DFT-r2SCAN gives the oxygen self-interstitial in alpha-quartz silica (P3₂21) (charge 0, C1 symmetry) a bond length O-O (at the defect) of 1.476 Å and a net spin moment of 0 μB.
r2SCAN+rVV10//rev-vdW-DF2 predicts that the reaction TiCl4(g) + 2 SiHCl3(g) + 4 H2(g) → TiSi2(s) + 10 HCl(g) (remark: this method missed its lab check, putting depositions too far uphill) has an electronic reaction energy of 8.08 eV, a reaction free energy with each gas at 1 bar (200 °C) of 6.07 eV, a reaction free energy with each gas at 1 bar (300 °C) of 5.65 eV and a reaction free energy with each gas at 1 bar (400 °C) of 5.24 eV.
r2SCAN on HSE06 geometries predicts that an oxygen vacancy paired with a magnesium vacancy in rock-salt magnesium oxide (charge -1, spin 1/2, about C4v symmetry, nucleus: O with 6 Mg at 2.09 to 2.11 Å, 4.67 Å from the atom with the most spin, mean of 4 alike) (remark: in a test radical the isotropic part was over 25% off the all-electron value) has an isotropic ¹⁷O hyperfine coupling a of -1.68 MHz and an axial ¹⁷O hyperfine coupling b (A∥ = a + 2b) of -0.18 MHz.
PBE0-D3(BJ)//ωB97X-D3(BJ) gives the removal of one chlorine atom from an isolated MoClBr₄ molecule to leave MoBr₄ (remark: not checked against measurements) a bond dissociation energy at 0 K of 1.84 eV.
PBE0-D3(BJ)//ωB97X-D3(BJ) predicts that the gas-phase ion-pair formation e⁻ + GaMe3(NCMe) → GaMe3⁻ + MeCN⁺ + e⁻ (NCMe: acetonitrile) (remark: not checked against measurements) has a thermochemical threshold energy at 0 K of 12.34 eV.
DFT-PBEsol predicts that Si-doped polar orthorhombic Hf₀.₅Zr₀.₅O₂ (Pca2₁) with Si on 6.25% of cation sites (stress-free, one quasi-random Hf15Zr15Si2O64 cell, uniform polarization reversal through the tetragonal structure) (remark: not checked against measurements; the tetragonal structure is distorted) has a switching barrier of 19.9 meV per formula unit, an energy of the reversed state relative to the start, with the dopants left in place of 3.6 meV per formula unit and a spontaneous polarization (half the charge switched along c) of 43.1 μC/cm².
DFT-r2SCAN gives InP (F-43m) with Si on 1.56% of the P sites (3.1×10²⁰ cm⁻³) (periodic array of neutral dopants, at the undoped r2SCAN+rVV10 lattice, site symmetry -43m) (remark: not checked against measurements) a mean nearest-neighbor distance of Si of 2.539 Å, a displacement of Si from the lattice site of 0.00 Å and a mean nearest-neighbor distance of the replaced atom in the undoped host of 2.549 Å.
DFT-r2SCAN gives an additional O atom in a-Ru₇₂B₂₈ (in one cell, at the most stable site, with nearby atoms B 1.40, B 1.44, Ru 2.03 Å away, without zero-point energy) (remark: not checked against measurements; a learned potential made the glass) a solution energy at the most stable site (per atom, from triplet O2 gas) of -0.79 eV.
PBE0-D3(BJ) predicts that the gas-phase reaction MoBr3 → MoBr2 + Br (remark: not checked against measurements) has a reaction enthalpy at 298 K of 321.4 kJ/mol and a reaction entropy at 298 K and 1 bar of 137 J/(mol K).
DFT-HSE06 gives (In, La)-codoped w-AlN with In on 4.17% and La on 4.17% of cation sites (stress-free, one quasi-random Al44In2La2N48 cell) (remark: this method missed its lab check) a calculated band gap (counting any defect levels) of 4.38 eV.
HSE06 on r2SCAN geometries gives a Zn atom (bonded to 5 O; 2.51 Å from the defect) at interstitial H (charge +1; as a hydroxyl; nearest metals Zn at 2.5 Å, Zn at 2.5 Å, In at 2.7 Å, Ga at 3.0 Å and Ga at 3.0 Å) in amorphous InGaZnO₄ cooled from the melt at 270 K/ps (remark: such values missed their lab check; a learned potential made the glass; the sign means little, as η is near 1) a quadrupole coupling C_Q of ⁶⁷Zn of 8.6 MHz.
r2SCAN with a full core hole predicts that an O atom (neighbours In at 2.07 Å (which has 5 O), In at 2.09 Å (6 O), In at 2.12 Å (6 O)) in In-Ga-Zn oxide (amorphous, 2:2:1 metal atomic ratio) (defect-free, quenched sample 2, 1 eV broadening, energy scale calibrated to ZnO's measured peak) (remark: such values missed their lab check; a learned potential made the glass) has an onset of the O K-edge absorption (where the cross-section reaches 0.25 Mb) of 531.22 eV, a centroid of the O K-edge absorption (over 528 to 548 eV) of 538.25 eV, a peak energy of the O K-edge absorption (1st of 4 peaks) of 533.2 eV, a peak energy of the O K-edge absorption (2nd of 4 peaks) of 536.9 eV, a peak energy of the O K-edge absorption (3rd of 4 peaks) of 539.3 eV and a peak energy of the O K-edge absorption (4th of 4 peaks) of 546.6 eV.
RPBE on r2SCAN geometries gives vacancy-mediated migration of titanium in tantalum (Im3̄m) (on Ta's site, paired with a vacancy of Ta) (remark: not checked against measurements) a migration barrier (in all three dimensions) of 0.73 eV, a top of the highest hop in which the guest moves (above the lowest guest-vacancy pair) of 0.48 eV and a solute-vacancy binding energy (positive if they attract) of 0.17 eV.
PBE0-D3(BJ)//ωB97X-D3(BJ) predicts that the gas-phase dissociative ionization e⁻ + Te(NCO)2 → Te(NCO)⁺ + NCO + 2 e⁻ (remark: not checked against measurements) has a thermochemical threshold energy at 0 K of 11.16 eV.
ωB97M-V//PBE0-D3(BJ) gives the gas-phase reaction SbH2(OMe) → SbH + MeOH (remark: not checked against measurements) a reaction enthalpy at 298 K of 94.1 kJ/mol, a Gibbs energy of reaction at 298 K and 1 bar of 52 kJ/mol, a Gibbs energy of reaction at 500 K and 1 bar of 23 kJ/mol and a Gibbs energy of reaction at 700 K and 1 bar of -5 kJ/mol.
r2SCAN+rVV10 with HSE06 band edges gives chlorine on the sulfur site in tungstenite (tungsten disulfide) (P6₃/mmc) (in the growth that favours it most, with chemical potentials relative to the elements of -1.42 eV for Cl and -1.37 eV for S) (remark: not checked against measurements) a formation energy with Fermi level at valence band top (charge +1) of 0.43 eV, a formation energy with Fermi level at valence band top (charge 0) of 1.57 eV, a formation energy with Fermi level at valence band top (charge -1) of 3.10 eV and a formation energy with Fermi level in mid gap of 1.22 eV.